{"compound": "gas-phase reaction Al(OtBu)3 → Al(OH)(OtBu)2 + Me2C=CH2", "method": "r2SCAN-D4//PBE0-D3(BJ)", "remark": "not checked against measurements", "reaction enthalpy ΔHr at T = 298 K [kJ mol⁻¹]": 64.2}
{"compound": "gas-phase reaction Al(N(CH3)2)2(Me-amd) → Al(N(CH3)2)(Me-amd) + N(CH3)2", "system": "Me-amd: N,N'-dimethylacetamidinate", "method": "r2SCAN-D4//PBE0-D3(BJ)", "remark": "not checked against measurements", "reaction enthalpy ΔrH at T = 298 K [kJ mol⁻¹]": 361.0}
{"compound": "gas-phase oxidative addition RhCp + CH4 → RhH(CH3)Cp", "method": "PW6B95-D3(BJ)//ωB97X-D3(BJ)", "remark": "the same calculation in ωB97M-V missed its lab check on transition metals' reaction enthalpies", "enthalpy change of the reaction at 298 K [kJ mol⁻¹]": -41.0}
{"compound": "gas-phase reaction Al(CH3CH2CH2CH2)(CH3)2 → Al(C2H5)(CH3)2 + C2H4", "method": "ωB97M(2)//PBE0-D3(BJ)", "remark": "not checked against measurements", "reaction enthalpy ΔrH at T = 298 K [kJ mol⁻¹]": 106.1}
{"compound": "gas-phase reaction Al(dmap)I2 → Al(CH3)I2 + CH3N(CH3)CH2CHO", "system": "dmap: 1-dimethylamino-2-propoxide", "method": "RPBE//PBE0-D3(BJ)", "remark": "not checked against measurements", "reaction enthalpy ΔrH at T = 298 K [kJ mol⁻¹]": 195.6}
{"compound": "gas-phase reaction Cu(acac)2 + HF → CuF(acac) + Hacac", "system": "acac: acetylacetonato", "method": "ωB97M(2)//PBE0-D3(BJ)", "remark": "not checked against measurements", "reaction enthalpy ΔHr at T = 298 K [kJ mol⁻¹]": 81.3}
{"compound": "gas-phase silylation reaction Pt(CH3)2(CO)2 + SiH4 → Pt(SiH3)(CH3)(CO)2 + CH4", "method": "PBE0-D3(BJ)//ωB97X-D3(BJ)", "remark": "not checked against measurements", "enthalpy change of the reaction at 298 K [kJ mol⁻¹]": -92.2}
{"compound": "gas-phase reaction SiH2Cl2 + H2O → SiHCl2(OH) + H2", "method": "ωB97M(2)//PBE0-D3(BJ)", "reaction enthalpy ΔHr at T = 298 K [kJ mol⁻¹]": -98.7}
{"compound": "gas-phase reaction Pt(MeCp)(CH3)3 → Pt(MeCp)(CH2)(CH3) + CH4", "method": "ωB97M-V//PBE0-D3(BJ)", "remark": "not checked against measurements", "reaction enthalpy ΔrH at T = 298 K [kJ mol⁻¹]": 92.6}
{"compound": "the gas-phase abstraction SiH2Cl2 + H → SiHCl2 + H2", "method": "ωB97M-V//ωB97X-D3(BJ)", "enthalpy change of the reaction at 298 K [kJ mol⁻¹]": -45.3, "ΔG of reaction at 100 °C and 1 bar [kJ mol⁻¹]": -54.9, "ΔG of reaction at 200 °C and 1 bar [kJ mol⁻¹]": -57.5, "ΔG of reaction at 300 °C and 1 bar [kJ mol⁻¹]": -60.1, "ΔG of reaction at 400 °C and 1 bar [kJ mol⁻¹]": -62.7}
{"compound": "gas-phase ligand exchange MoH2Cp2 + AlCl3 → MoHCp2Cl + AlHCl2", "method": "ωB97M-V//ωB97X-D3(BJ)", "remark": "not checked against measurements", "enthalpy change of the reaction at 298 K [kJ mol⁻¹]": 83.8, "ΔG of reaction at 100 °C and 1 bar [kJ mol⁻¹]": 80.4, "ΔG of reaction at 200 °C and 1 bar [kJ mol⁻¹]": 79.6, "ΔG of reaction at 300 °C and 1 bar [kJ mol⁻¹]": 78.9, "ΔG of reaction at 400 °C and 1 bar [kJ mol⁻¹]": 78.1}
{"compound": "gas-phase reaction Zr(N(CH3)2)4 → Zr(CH3NCH2)(N(CH3)2)2 + HN(CH3)2", "method": "RPBE//PBE0-D3(BJ)", "remark": "not checked against measurements", "reaction enthalpy ΔrH at T = 298 K [kJ mol⁻¹]": 179.4}
{"compound": "gas-phase reaction Ni(Me-amd)2 → NiH(Me-amd) + CH3NC(CH3)NCH2", "system": "Me-amd: N,N'-dimethylacetamidinate", "method": "r2SCAN+rVV10//PBE0-D3(BJ)", "remark": "not checked against measurements; a ground state's spin is unsure", "reaction enthalpy ΔrH at T = 298 K [kJ mol⁻¹]": 286.5}
{"compound": "exchange reaction SiF4(g) + BH3(g) → SiHF3(g) + BH2F(g)", "method": "r2SCAN-D4//ωB97X-D3(BJ)", "remark": "not checked against measurements", "enthalpy change of the reaction at 298 K [kJ mol⁻¹]": -4.1}
{"compound": "gas-phase reaction TeH(SiMe3) → Te + SiHMe3", "method": "CCSD(T)//PBE0-D3(BJ)", "remark": "not checked against measurements; spin-orbit coupling is treated only roughly", "reaction enthalpy ΔHr at T = 298 K [kJ mol⁻¹]": 165.9}
{"compound": "gas-phase reaction CoI2 + H2 → CoHI + HI", "method": "ωB97M(2)//PBE0-D3(BJ)", "remark": "not checked against measurements; spin-orbit coupling is treated only roughly", "reaction enthalpy ΔHr at T = 298 K [kJ mol⁻¹]": 177.5}
{"compound": "the gas-phase reaction Hf(OMe)3(OiPr) → HfH(OMe)3 + Me2CO", "method": "r2SCAN-D4//PBE0-D3(BJ)", "remark": "not checked against measurements", "reaction enthalpy ΔHr at T = 298 K [kJ mol⁻¹]": 210.5}
{"compound": "the gas-phase silylation TiI4 + SiHCl3 → Ti(SiCl3)I3 + HI", "method": "PBE0-D3(BJ)//ωB97X-D3(BJ)", "remark": "not checked against measurements", "enthalpy change of the reaction at 298 K [kJ mol⁻¹]": 140.6}
{"compound": "exchange reaction GeH4(g) + Zn(C2H5)2(g) → GeH3CH2CH3(g) + ZnH(C2H5)(g)", "method": "ωB97M-V//ωB97X-D3(BJ)", "remark": "not checked against measurements", "enthalpy change of the reaction at 298 K [kJ mol⁻¹]": -12.5, "ΔG of reaction at 100 °C and 1 bar [kJ mol⁻¹]": -18.8, "ΔG of reaction at 200 °C and 1 bar [kJ mol⁻¹]": -21.4, "ΔG of reaction at 300 °C and 1 bar [kJ mol⁻¹]": -24.1, "ΔG of reaction at 400 °C and 1 bar [kJ mol⁻¹]": -27.0}
{"compound": "MoO2Br2 + BCl3 → MoO(BCl2O)Br2Cl (addition, gas phase)", "method": "r2SCAN-D4//ωB97X-D3(BJ)", "remark": "not checked against measurements", "enthalpy change of the reaction at 298 K [kJ mol⁻¹]": -50.0}
{"compound": "gas-phase reaction Al(CH3)3 → Al(CH2)(CH3) + CH4", "method": "PBE0-D3(BJ)", "remark": "not checked against measurements", "reaction enthalpy ΔrH at T = 298 K [kJ mol⁻¹]": 262.9, "reaction entropy ΔS at T = 298 K and p = 1 bar [J/(mol K)]": 130}
{"compound": "gas-phase silylation reaction SiCl(CH3)3 + Si2H6 → CH3SiCl(CH3)SiH3 + SiH3CH3", "method": "CCSD(T)//ωB97X-D3(BJ)", "remark": "not checked against measurements", "enthalpy change of the reaction at 298 K [kJ mol⁻¹]": 15.4}
{"compound": "gas-phase ligand exchange Ir(acac)(cod) + SiH2Cl2 → Ir(cod)Cl + SiH2ClOC(CH3)(CHC(CH3)(O))", "system": "acac: acetylacetonate, cod: 1,5-cyclooctadiene", "method": "ωB97M-V//ωB97X-D3(BJ)", "remark": "not checked against measurements", "enthalpy change of the reaction at 298 K [kJ mol⁻¹]": 83.2, "ΔG of reaction at 100 °C and 1 bar [kJ mol⁻¹]": 70.8, "ΔG of reaction at 200 °C and 1 bar [kJ mol⁻¹]": 67.5, "ΔG of reaction at 300 °C and 1 bar [kJ mol⁻¹]": 64.2, "ΔG of reaction at 400 °C and 1 bar [kJ mol⁻¹]": 60.8}
{"compound": "gas-phase reaction Ir(cod)Cp → Ir(cyclo[CH2CH2CHCHCH2CHCHCH])Cp + H", "system": "cod: 1,5-cyclooctadiene", "method": "r2SCAN-D4//PBE0-D3(BJ)", "remark": "not checked against measurements", "reaction enthalpy ΔrH at T = 298 K [kJ mol⁻¹]": 359.4}
{"compound": "gas-phase reaction Al(Me-amd)Cl2 → Al(CH3NC(CH3)NCH2)Cl2 + H", "system": "Me-amd: N,N'-dimethylacetamidinate", "method": "ωB97M(2)//PBE0-D3(BJ)", "remark": "not checked against measurements", "reaction enthalpy ΔrH at T = 298 K [kJ mol⁻¹]": 375.7}
{"compound": "gas-phase conversion of SiH2Cl2 to SiHCl2NHN(CH3)2 via protonolysis by (CH3)2NNH2 with release of H2", "method": "PBE0-D3(BJ)//ωB97X-D3(BJ)", "enthalpy change of the reaction at 298 K [kJ mol⁻¹]": -64.5}
{"compound": "exchange reaction TaI5(g) + BH3(g) → TaHI4(g) + BH2I(g)", "method": "r2SCAN-D4//ωB97X-D3(BJ)", "remark": "not checked against measurements", "enthalpy change of the reaction at 298 K [kJ mol⁻¹]": 17.4}
{"compound": "gas-phase reaction SnMe3(NEtMe) → SnHMe3 + MeN=CHMe", "method": "CCSD(T)//PBE0-D3(BJ)", "remark": "not checked against measurements", "reaction enthalpy ΔHr at T = 298 K [kJ mol⁻¹]": 73.8}
{"compound": "the gas-phase reaction CH3F → CHF + H2", "method": "r2SCAN-D4//PBE0-D3(BJ)", "remark": "not checked against measurements", "reaction enthalpy ΔrH at T = 298 K [kJ mol⁻¹]": 388.3}
{"compound": "gas-phase reaction MoI4 + SiH4 → MoHI3 + SiH3I", "method": "CCSD(T)//PBE0-D3(BJ)", "remark": "not checked against measurements", "reaction enthalpy ΔHr at T = 298 K [kJ mol⁻¹]": 58.5}
{"compound": "the gas-phase reaction Pt(CH3)2(CO)2 → Pt(CH3)(CO)2 + CH3", "method": "r2SCAN+rVV10//PBE0-D3(BJ)", "remark": "not checked against measurements", "reaction enthalpy ΔrH at T = 298 K [kJ mol⁻¹]": 246.1}
{"compound": "gas-phase reaction SiH3OCH3 → SiH2OCH3 + H", "method": "ωB97M(2)//PBE0-D3(BJ)", "remark": "not checked against measurements", "reaction enthalpy ΔrH at T = 298 K [kJ mol⁻¹]": 388.6}